Compound & Symmetry & System & Method & Remark & Result \\
\hline
Si1 Ti1(100) slab & #62 & outer planes as cut: Si/Ti/Ti/Si at depths of 0.0/0.9/1.8/2.7 Å, axes: 6.5 × 3.6 × 5.0 Å & optB88-vdW//rev-vdW-DF2 & not checked against measurements & work function 4.92 eV \\
C(ads) as an atomic adsorbate on Al-terminated Al3Ta(110) & - & - & rev-vdW-DF2 & - & shortest bond from adsorbate C to surface Al 1.98 Å; shortest bond from adsorbate C to surface Ta 2.03 Å \\
gas-phase dissociative ionization e⁻ + SiMe2(OiPr) → SiMe2⁺ + OiPr + 2 e⁻ & - & - & B2GP-PLYP-D3(BJ)//ωB97X-D3(BJ) & not checked against measurements & thermochemical threshold energy at 0 K 11.56 eV \\
single Mo adatom on Mg-substituted Cu(111) (Mg in 1/4 of the top layer) & - & - & r²SCAN+rVV10 & the added element's arrangement is assumed & distance to the nearest Cu atom (at the easiest hop's saddle) 2.43 Å; height above the clean surface's outermost atom (at the easiest hop's saddle) 1.57 Å; Bader charge (at the easiest hop's saddle) -0.04 e; magnitude of its Hirshfeld spin moment (at the easiest hop's saddle) 4.35 μB \\
gas-phase dissociative ionization e⁻ + Al(CH2Ph)Cl2 → Al(CH2Ph)Cl + Cl⁺ + 2 e⁻ & - & - & PBE0-D3(BJ)//ωB97X-D3(BJ) & not checked against measurements & thermochemical threshold energy at 0 K 17.90 eV \\
isolated system of one neutral beryllium atom and one neutral tin atom & - & lowest state found, positive when the dipole vector (− to +) points toward Sn & scalar-relativistic r²SCAN & - & dipole moment (0.9 Å apart) 0.51 D; dipole moment (1 Å apart) 0.64 D; dipole moment (1.1 Å apart) 0.65 D; dipole moment (1.2 Å apart) 0.53 D; dipole moment (1.3 Å apart) 0.26 D; dipole moment (1.4 Å apart) -0.07 D \\
gaseous IrCp(CO)2⁻ & - & doublet, anion of: dicarbonyl(cyclopentadienyl)iridium & ωB97X-D3(BJ) & - & shortest Ir-C distance (center to ligand) 1.822 Å; longest Ir-C distance (center to ligand) 2.713 Å; C-Ir-C angle 98 degrees; smallest C-Ir-Cp angle 128 degrees; largest C-Ir-Cp angle 134 degrees \\
hcp Ru & P63/mmc & Nb on Ru's site next to a vacancy of Ru, in the lowest form on its migration path & PBEsol & a rival form or path lies close; this method missed its lab check & lowest principal value of the elastic dipole (positive if it expands the crystal) -3.6 eV; middle principal value of the elastic dipole (positive if it expands the crystal) -1.5 eV; highest principal value of the elastic dipole (positive if it expands the crystal) 2.2 eV \\
rutile TiO2 with 1 Si for Ti in 8 formula units & - & (110) film clamped to the lattice of SnO2, space group P1 & PBEsol & not checked against measurements; for one orientation of the dopants & lowest zone-center optical phonon (24-atom cell, no LO-TO splitting) 76 cm-1; highest zone-center optical phonon (24-atom cell, no LO-TO splitting) 947 cm-1 \\
reaction Mo(PhEt)2(g) → Mo(s) + 2 cyclo[C(CHCH2)CHCHCHCHCH](g) + 2 H2(g) & - & PhEt: ethylbenzene & CCSD(T) with measured sublimation enthalpies & - & reaction enthalpy at 298 K 1.08 eV \\
CHCHCC* on Al/Co-terminated CoAl(110) & - & - & optB88-vdW//rev-vdW-DF2 & the same calculation in rev-vdW-DF2 missed its lab check & formation energy (against CH4(g) and H2(g)) 4.89 eV \\
the gas-phase ion-pair formation e⁻ + SiMe2Br → SiMeBr⁺ + CH3⁻ + e⁻ & - & - & B2GP-PLYP-D3(BJ)//ωB97X-D3(BJ) & not checked against measurements & thermochemical threshold energy at 0 K 10.80 eV \\